DFT results

| compound | space group | method | p-type Fermi-level pinning energy relative to the G₀W₀ valence band maximum [eV] | n-type pinning energy below the G0W0 conduction band minimum [eV] |
|---|---|---|---|---|
| ZnGeTeO6 | P4_2nm | r2SCAN for the defects, against the other code's G0W0 band edges | 2.11 | -0.13 |
| ScOF | P2_1/m | r2SCAN for the defects, against the other code's G0W0 band edges | 2.33 | 1.36 |
| Sr4GeSiB4O14 | P-4 | r2SCAN for the defects, against the other code's G0W0 band edges | 2.72 | 3.67 |